r2SCAN+D3(BJ)-ATM gives neutral W on the vanadium site (W_V) in V₆WO₁₂ (R-3) (cell size N_atoms = 38) a net spin moment of the cell of 22.99 μB and a largest spin moment on one atom of 1.662 μB.

PBEsol predicts that a neutral Zn monovacancy (V_Zn) (next to 2 S and 2 Se) in CdZn₃S₃Se (Pma2) (cell size N_atoms = 32) (remark: doubtful: the moment doesn't fit the electron count, so bands are partly filled on this k-mesh) has a net spin moment of the cell of 0.889 μB and a largest spin moment on one atom of 0.137 μB.

PBEsol predicts that a neutral Gd monovacancy (V_Gd) (site 2 of 4) in Sr₃Gd₄O₉ (R3) (cell size N_atoms = 32) has a net spin moment of the cell of 46 μB and a largest spin moment on one atom of 6.844 μB.

LDA gives H substituting for O (site 3 of 4) in CaAl2O4 (P21/m) (1 in 16) a net spin moment of the cell of 1 μB and a largest spin moment on one atom of 0.182 μB.

TM gives neutral Sb on the Ga site (Sb_Ga) (site 5 of 5) in InGa₅AsSb₅ (P3m1) (cell size N_atoms = 36) (remark: doubtful) a net spin moment of the cell of 0.222 μB and a largest spin moment on one atom of 0.022 μB.

r2SCAN predicts that Ir substituting for Pb in tetragonal PbTiO3 (P4mm) (1 in 8) has a net spin moment of the cell of 1 μB.

r2SCAN predicts that B-site Te (Te_B) in hexagonal Mg₃BN₃ (1 in every 6 substituted) has a net spin moment of the cell of 1 μB and a largest spin moment on one atom of 0.186 μB.

vdW-DF2 gives Mg-site Sb (Sb_Mg) in wurtzite-derived Mg₂PN₃ (doped with 6.25% antimony) a net spin moment of the cell of 0.999 μB and a largest spin moment on one atom of 0.265 μB.

r2SCAN predicts that Sn-site Ta (Ta_Sn) in Cd₂SnSiAs₄ (I-4) (1 in every 4 substituted) has a net spin moment of the cell of 1 μB and a largest spin moment on one atom of 0.621 μB.

LDA gives I-site Te (Te_I) (site 2 of 3) in Zr₂I₅Cl (Amm2) (doped with 20% tellurium) (remark: doubtful) a net spin moment of the cell of 0.427 μB and a largest spin moment on one atom of 0.099 μB.

r2SCAN+D3(BJ)-ATM gives Pd-site Ag (Ag_Pd) in ZrPd₂O₆ (P-31m) (1 in every 6 substituted) a net spin moment of the cell of 1 μB and a largest spin moment on one atom of 0.404 μB.

r2SCAN+D3(BJ) predicts that As substituting for S (next to 1 In, 2 Mg and 1 Sc) in MgScInS4 (Imma) (1 in 16) has a net spin moment of the cell of 1 μB and a largest spin moment on one atom of 0.431 μB.

DSH predicts that a neutral K monovacancy (V_K) (site 2 of 2) in K₃CoN₆O₁₂ (Fm-3) (cell size N_atoms = 44) has a net spin moment of the cell of 1 μB.

WC predicts that Mg-site Rh (Rh_Mg) in wurtzite MgTe (1 in every 18 substituted) has a net spin moment of the cell of 3 μB and a largest spin moment on one atom of 1.827 μB.

r2SCAN+rVV10 predicts that Mn-site Co (Co_Mn) in Li₂MnBr₅ (Cm) (1 in every 4 substituted) has a net spin moment of the cell of 2 μB and a largest spin moment on one atom of 3.852 μB.

PBEsol gives neutral Y on the K site (Y_K) (site 1 of 2) in K₂YSbS₄ (P2/m) (cell size N_atoms = 32) (remark: doubtful: the moment doesn't fit the electron count, so bands are partly filled on this k-mesh) a net spin moment of the cell of 0.663 μB and a largest spin moment on one atom of 0.192 μB.

r2SCAN+rVV10 predicts that Fe substituting for Hg in HgTe (P3221) (1 in 12) has a net spin moment of the cell of 4 μB and a largest spin moment on one atom of 3.425 μB.

r2SCAN gives a neutral H monovacancy (V_H) in SrNiH₆ (R-3m) (cell size N_atoms = 32) a net spin moment of the cell of 1 μB and a largest spin moment on one atom of 0.480 μB.

r2SCAN predicts that Si-site Zn (Zn_Si) in sillimanite (Al₂SiO₅) (Pnma) (1 in every 4 substituted) has a net spin moment of the cell of 2 μB and a largest spin moment on one atom of 0.745 μB.

TASK gives Sn-site Bi (Bi_Sn) in Ba₂CaSnSe₄ (P2/m) (1 in every 4 substituted) a net spin moment of the cell of 1 μB and a largest spin moment on one atom of 0.278 μB.

r2SCAN0 predicts that In-site Pd (Pd_In) in delafossite CuInO₂ (R-3m) (1 in every 7 substituted) has a net spin moment of the cell of 1 μB.

r2SCAN+rVV10 gives neutral Ca on the Cu site (Ca_Cu) in quadruple perovskite CaCu₃Mn₄O₁₂ (cell size N_atoms = 40) (remark: doubtful: the cells may be in different spin or electronic states, so their differences needn't come from the stated change) a net spin moment of the cell of 27 μB and a largest spin moment on one atom of 2.602 μB.

BEEF-vdW gives Fe substituting for Hg in HgO (P3221) (1 in 12) (remark: doubtful: the moment doesn't fit the electron count, so bands are partly filled on this k-mesh) a net spin moment of the cell of 4.626 μB and a largest spin moment on one atom of 3.748 μB.

r2SCAN predicts that P substituting for O (site 4 of 8) in SrCa3Hf4O12 (Pm) (1 in 24) has a net spin moment of the cell of 1 μB and a largest spin moment on one atom of 0.483 μB.